DFT results

At the BEEF-vdW level, a (11-20)-oriented AlInTe<sub>2</sub> surface in R3m (8.1 Å slab) shows an ionization energy of 5.1 eV.
At the HSE06 hybrid DFT level, a film with its surfaces parallel to the (001) planes of MgNaO<sub>2</sub>Rb (~9 Å thick, indexed on the ordered crystal's axes, outermost Rb replaced by Cs) shows an ionization energy of 3.9 eV.